Calculated properties

Ra2ZnSO6 (Fm-3m); HSE06; second-order elastic constant C11 -398.2 GPa; second-order elastic constant C12 394.1 GPa; second-order elastic constant C44 100.6 GPa
Zn2CdCaTe4 (P-4m2); PET-OMat-S (machine-learned potential) (remark: doubtful: the cell is unstable against strain in DFT); second-order elastic constant C11 55.55 GPa; second-order elastic constant C12 16.53 GPa; second-order elastic constant C13 29.29 GPa; second-order elastic constant C33 53.01 GPa; second-order elastic constant C44 -0.56 GPa